Calculated properties

According to r2SCAN+rVV10, Hg2GeTe2Se2(110) in C2 (remark: may be polar) has a γ_surf of 0.42 J m⁻².